At the vdW-DF2 level, BaCu2AlS4 (I-42m) shows a density of states within about 0.2 eV of the Fermi energy of 0.535 states/eV per atom.
At the HSE06 level, NbWSbP (#44) shows a density of states within about 0.2 eV of the Fermi energy of 0.323 states/eV per atom and an average electron speed at the Fermi level of 5.784 10⁵ m/s.
At the HSE06 level, SrPbCu2O2S2 (#156) shows a density of states within about 0.2 eV of the Fermi energy of 0.523 states/eV per atom.
According to LDA, Ba3Sr (Pmm2) has a density of states within about 0.2 eV of the Fermi energy of 1.484 states/eV per atom and an average electron speed at the Fermi level of 2.267 10⁵ m/s.
According to WC, ordered Hf0.5Ti0.5NiW (#44) has a density of states within about 0.2 eV of the Fermi energy of 1.241 states/eV per atom.
At the r2SCAN level, scandium disilicide (ScSi2) (#63) shows a density of states within about 0.2 eV of the Fermi energy of 0.351 states/eV per atom, a direction-averaged Drude plasma frequency of 5.444 eV and a bulk resistivity × MFP, directional mean of 12.78 10⁻¹⁶ Ω m².
At the r2SCAN+SOC level, LiBa2NbO6 (#225) (remark: doubtful: a missing or small moment may come from starting with too little spin, or none) shows a density of states within about 0.2 eV of the Fermi energy of 1.248 states/eV per atom.
At the r2SCAN level, Nb3Ti3Ge2Si (#189) shows a density of states within about 0.2 eV of the Fermi energy of 0.712 states/eV per atom.
According to HSE06, CaAuZn3 (I4mm) has a density of states within about 0.2 eV of the Fermi energy of 0.407 states/eV per atom.
According to vdW-DF2, Ru2Ir3Ag (#123) has a density of states within about 0.2 eV of the Fermi energy of 0.854 states/eV per atom.
At the SCAN level, 1T-niobium ditelluride shows a density of states within about 0.2 eV of the Fermi energy of 0.633 states/eV per atom and an average electron speed at the Fermi level of 4.565 10⁵ m/s.
According to LDA, Sn3Cu2In (#187) (constrained to the Ag3Cu2In lattice) has a density of states within about 0.2 eV of the Fermi energy of 0.363 states/eV per atom.
According to optB88-vdW, ScPtPdZn (I-4m2) has a density of states within about 0.2 eV of the Fermi energy of 0.400 states/eV per atom and an average electron speed at the Fermi level of 5.490 10⁵ m/s.
According to N12, HfRuRhGa (#216) (biaxial ε∥ = +4.5%, (001) plane) has a density of states within about 0.2 eV of the Fermi energy of 0.196 states/eV per atom, an average electron speed at the Fermi level of 3.775 10⁵ m/s, an elastic strain energy of 62.84 meV per atom and a mean in-plane stress σ∥ (positive = tensile) of 14.54 GPa.
According to HSE06, niobium monosulfide (NbS) (#221) has a density of states within about 0.2 eV of the Fermi energy of 0.433 states/eV per atom.
At the HISS level, WPt2 (Immm) shows a density of states within about 0.2 eV of the Fermi energy of 0.396 states/eV per atom and an average electron speed at the Fermi level of 7.333 10⁵ m/s.
According to r2SCAN, BaCuAlSi2 (#119) (uniaxially strained by +1.6% along [001]) has a density of states within about 0.2 eV of the Fermi energy of 0.220 states/eV per atom, an elastic strain energy of 1.612 meV per atom and a σ (uniaxial, tension positive) of 1.485 GPa.
At the r2SCAN-L level, MgZrAg (#129) shows a density of states within about 0.2 eV of the Fermi energy of 0.377 states/eV per atom.
According to r2SCAN, TaTi3 (#139) has a density of states within about 0.2 eV of the Fermi energy of 1.454 states/eV per atom, an average electron speed at the Fermi level of 3.175 10⁵ m/s, a direction-averaged Drude plasma frequency of 5.390 eV, an unscreened plasma energy in the basal plane of 5.266 eV, a Drude ħω_p (c-axis component) of 5.632 eV and a bulk resistivity × MFP, directional mean of 6.584 10⁻¹⁶ Ω m².
According to TPSS, WNi3Cu2 (#123) has a density of states within about 0.2 eV of the Fermi energy of 0.790 states/eV per atom.
At the TPSS level, VCo (#221) shows a density of states within about 0.2 eV of the Fermi energy of 0.708 states/eV per atom, an average electron speed at the Fermi level of 2.905 10⁵ m/s, a spin polarization P close to the Fermi level of 70.55 % and a maximum local spin moment of 1.345 Bohr magnetons.
At the BEEF-vdW level, Zr3Cu2NiGa3 (#189) shows a density of states within about 0.2 eV of the Fermi energy of 0.545 states/eV per atom.
According to HSE06, ZrW2Si2 (#127) (constrained to the ZrTa2Si2 lattice) has a density of states within about 0.2 eV of the Fermi energy of 0.462 states/eV per atom.
According to r2SCAN+SOC, KMnF2Cl2 (P4/mmm) has a density of states within about 0.2 eV of the Fermi energy of 0.135 states/eV per atom, a maximum local spin moment of 3.854 Bohr magnetons and a maximum absolute local orbital moment of 0.015 Bohr magnetons.
According to HSEsol, molybdenum disilicide (MoSi2) (#63) has a density of states within about 0.2 eV of the Fermi energy of 0.277 states/eV per atom.
According to HSE06, LaPtZn (#187) has a density of states within about 0.2 eV of the Fermi energy of 0.541 states/eV per atom, an average electron speed at the Fermi level of 5.818 10⁵ m/s, a C11 of 118.1 GPa, a C12 of 123.4 GPa, a C13 of 56.33 GPa and a C33 of 96.13 GPa.
At the HSE06 level, NbIr3 (Pm-3m) (+2.25% biaxial strain in the (001) plane) shows a density of states within about 0.2 eV of the Fermi energy of 0.249 states/eV per atom, an average electron speed at the Fermi level of 7.855 10⁵ m/s, an elastic strain energy of 28.72 meV per atom and a mean in-plane stress σ∥ (positive = tensile) of 13.37 GPa.
At the r2SCAN level, TiRuIrIn (F-43m) shows a density of states within about 0.2 eV of the Fermi energy of 0.135 states/eV per atom, a Voigt–Reuss–Hill shear modulus of 108.3 GPa, a polycrystalline Young's modulus (Hill) of 279.9 GPa, a C11 of 352.0 GPa, a C12 of 159.9 GPa and a C44 of 117.4 GPa.
At the PBEsol level, BaNiCuSi (#187) shows a density of states within about 0.2 eV of the Fermi energy of 0.567 states/eV per atom, a Voigt–Reuss–Hill shear modulus of 29.19 GPa, a polycrystalline Young's modulus (Hill) of 77.28 GPa, a C11 of 160.2 GPa, a C12 of 60.36 GPa and a C13 of 30.80 GPa.
At the PBEsol level, VTi3Si2Ge2 (Pmmm) shows a density of states within about 0.2 eV of the Fermi energy of 0.666 states/eV per atom.
According to HSE06, BaCaNi2Ru2Ge4 (C222) has a density of states within about 0.2 eV of the Fermi energy of 0.268 states/eV per atom.
At the PBEsol level, LaY4 (#87) shows a density of states within about 0.2 eV of the Fermi energy of 1.579 states/eV per atom, a Voigt–Reuss–Hill shear modulus of 22.30 GPa, a polycrystalline Young's modulus (Hill) of 56.21 GPa, a C11 of 62.30 GPa, a C12 of 24.22 GPa and a C13 of 30.37 GPa.